Calculated properties

formula; case; theory; remark; Fermi energy E_F above the valence-band maximum (VBM) [eV]; upward shift of the absorption onset energy [eV]; m*_e,opt [mₑ]; bare plasma frequency ω_p [eV]
rutile-phase GeO2 (space group P42/mnm) with 2.08% of the O atoms replaced by F (1.5×10²¹ cm⁻³); neutral dopants in a periodic supercell, undoped r2SCAN lattice parameters, without SOC; LAK on r2SCAN geometries; the same calculation in HSE06 missed its lab check; 4.039; 1.408; 0.497; 2.03